DFT results

## WCoGe (Pnma, #62)
PET-OMat-S (machine-learned potential) results
formation energy: 0.0 eV per atom